fluorinated α-Al2O3(0001), with 15.3 F per nm², reaction Al(NMe2)2* + F* + Ga(NMe2)3(g) → Al(NMe2)3* + GaF(NMe2)2(g) at a top Al atom (originally bonded to 3 O and 3 F), 1.37 nm² cell; HSE06-D3(BJ)//r2SCAN+rVV10 (remark: not checked against measurements; a state may be metastable; the last uptake includes an O atom's return to its site); reaction energy of the ligand's uptake 1.26 eV